Task: estimate the ωB97M-V//ωB97X-D3(BJ) result for the gas-phase dissociative ionization e⁻ + Hf(SH)2 → Hf(SH)⁺ + SH + 2 e⁻ (remark: not checked against measurements; spin-contaminated).
Answer: thermochemical threshold energy at 0 K 10.76 eV

Task: estimate the ωB97M-V//ωB97X-D3(BJ) result for the gas-phase electron-impact dissociative ionization W(N2) + e⁻ → W⁺ + N2 + 2e⁻ (remark: not checked against measurements; a ground state's spin is unsure).
Answer: thermochemical threshold energy at 0 K 8.31 eV

Q: What does ωB97M-V//ωB97X-D3(BJ) give for the gas-phase dissociative ionization e⁻ + ZrCp(NMe2)3 → ZrCp(NMe2)2 + NMe2⁺ + 2 e⁻ (remark: not checked against measurements; a ground state's spin is unsure; the ion is taken intact, though it has a lower isomer)?
A: The thermochemical threshold energy at 0 K is 12.36 eV.

Q: What does CCSD(T)//ωB97X-D3(BJ) give for the dissociative attachment process e + CF3NO → O + CF3N⁻ in the gas phase (parent molecule: trifluoronitrosomethane) (remark: not checked against measurements)?
A: The thermochemical threshold energy at 0 K is 2.69 eV.

Task: estimate the CCSD(T)//ωB97X-D3(BJ) result for the electron-impact fragmentation of SiH3F gas into the cation SiH2F⁺ and the atomic anion H⁻ (remark: not checked against measurements).
Answer: thermochemical threshold energy at 0 K 11.33 eV

Task: estimate the ωB97M-V//ωB97X-D3(BJ) result for the gas-phase dissociative electron attachment e⁻ + GeCl2(py) → GeCl2⁻ + pyridine (py: pyridine) (remark: not checked against measurements).
Answer: thermochemical threshold energy at 0 K -0.46 eV

Task: estimate the r2SCAN-D4//ωB97X-D3(BJ) result for the gas-phase dissociative electron attachment e⁻ + GeF4(SMe2) → GeF3(SMe2)⁻ (as loosely held pieces) + F (remark: not checked against measurements).
Answer: thermochemical threshold energy at 0 K 1.72 eV

Task: estimate the CCSD(T)//ωB97X-D3(BJ) result for the gas-phase dissociative electron attachment e⁻ + TeMe(NCO) → TeMe⁻ + NCO (remark: not checked against measurements).
Answer: thermochemical threshold energy at 0 K 0.92 eV

Q: What does ωB97M-V//ωB97X-D3(BJ) give for the gas-phase dissociative electron attachment e⁻ + B(vinyl)Cl2 → BCl2⁻ + C2H3 (remark: not checked against measurements)?
A: The thermochemical threshold energy at 0 K is 3.63 eV.

Task: estimate the ωB97M-V//ωB97X-D3(BJ) result for the electron-impact fragmentation of ZrH3Cl gas into the cation ZrH2Cl⁺ and the atomic anion H⁻ (remark: not checked against measurements).
Answer: thermochemical threshold energy at 0 K 9.77 eV

Task: estimate the PBE0-D3(BJ)//ωB97X-D3(BJ) result for the gas-phase ion-pair formation e⁻ + CoCl2(NHMe2) → CoCl(NHMe2)⁺ + Cl⁻ + e⁻ (remark: not checked against measurements).
Answer: thermochemical threshold energy at 0 K 7.27 eV

Q: What does r2SCAN-D4//ωB97X-D3(BJ) give for the gas-phase ion-pair formation e⁻ + Si(vinyl)Cl → SiCl⁺ + C2H3⁻ + e⁻ (remark: not checked against measurements)?
A: The thermochemical threshold energy at 0 K is 10.38 eV.

Q: What does ωB97M-V//ωB97X-D3(BJ) give for the gas-phase ion-pair formation e⁻ + YI3 → YI2⁺ + I⁻ + e⁻ (remark: not checked against measurements)?
A: The thermochemical threshold energy at 0 K is 7.39 eV.

Q: What does B2GP-PLYP-D3(BJ)//ωB97X-D3(BJ) give for the electron-impact fragmentation of HfH2 gas into the cation HfH⁺ and the atomic anion H⁻ (remark: not checked against measurements)?
A: The thermochemical threshold energy at 0 K is 9.05 eV.

Task: estimate the CCSD(T)//ωB97X-D3(BJ) result for the gas-phase ion-pair formation e⁻ + SbCl2(OEt) → SbCl2⁻ + OEt⁺ (rearranged) + e⁻ (remark: not checked against measurements; a ground state's spin is unsure).
Answer: thermochemical threshold energy at 0 K 7.66 eV

Q: What does PBE0-D3(BJ)//ωB97X-D3(BJ) give for the gas-phase dissociative ionization e⁻ + ZnMe(OEt) → ZnMe + OEt⁺ (rearranged) + 2 e⁻ (remark: not checked against measurements)?
A: The thermochemical threshold energy at 0 K is 9.90 eV.

Q: What does PBE0-D3(BJ)//ωB97X-D3(BJ) give for the gas-phase dissociative electron attachment e⁻ + ZnI2 → ZnI + I⁻ (remark: not checked against measurements)?
A: The thermochemical threshold energy at 0 K is 0.20 eV.

Q: What does ωB97M-V//ωB97X-D3(BJ) give for the gas-phase dissociative ionization e⁻ + Me2SO2 → CH3SO2⁺ + CH3 + 2 e⁻ (parent molecule: dimethyl sulfone) (remark: not checked against measurements)?
A: The thermochemical threshold energy at 0 K is 11.75 eV.

Task: estimate the ωB97M-V//ωB97X-D3(BJ) result for the gas-phase dissociative ionization e⁻ + Si(NMe2)2(OH) → Si(NMe2)(OH) + NMe2⁺ + 2 e⁻ (remark: not checked against measurements; a ground state's spin is unsure; the ion is taken intact, though it has a lower isomer).
Answer: thermochemical threshold energy at 0 K 10.53 eV

Task: estimate the r2SCAN-D4//ωB97X-D3(BJ) result for the gas-phase dissociative electron attachment e⁻ + CH2FI → CHFI⁻ + H (remark: not checked against measurements).
Answer: thermochemical threshold energy at 0 K 2.56 eV

Q: What does PBE0-D3(BJ)//ωB97X-D3(BJ) give for the gas-phase dissociative electron attachment e⁻ + InH(NMe2)2 → InH(NMe2)⁻ + NMe2 (remark: not checked against measurements)?
A: The thermochemical threshold energy at 0 K is 0.73 eV.

Task: estimate the B2GP-PLYP-D3(BJ)//ωB97X-D3(BJ) result for the gas-phase dissociative electron attachment e⁻ + BMe2(O2CH) → BMe2⁻ + O2CH (remark: not checked against measurements).
Answer: thermochemical threshold energy at 0 K 5.78 eV

Q: What does r2SCAN-D4//ωB97X-D3(BJ) give for the gas-phase dissociative ionization e⁻ + Sn(nBu)Cl2 → Sn(nBu)Cl⁺ + Cl + 2 e⁻ (remark: not checked against measurements)?
A: The thermochemical threshold energy at 0 K is 10.45 eV.

Q: What does ωB97M-V//ωB97X-D3(BJ) give for the gas-phase reaction e + Rh(O2CH)3 → O2CH⁺ + Rh(O2CH)2⁻ + e (ion-pair formation, rearranged cation) (remark: not checked against measurements)?
A: The thermochemical threshold energy at 0 K is 8.38 eV.